DFT results

compound, space group, case, theory, remark, total magnetic moment per atom [μ_B/atom]
FeOCl, "Pmmn, orthorhombic", "two-dimensional crystal, number of layers: 1", LDA+U, not the ground state, 1.67
HfTiV2O8, Cm, -, PBE+rVV10L, -, 0.17
Fe2O3(0001), "R-3c, rhombohedral", 8.8 Å slab, HSE06 hybrid DFT, -, 0.80
Mn3Co3S2O4, C2/m, -, DFT (PBE), -, 0.98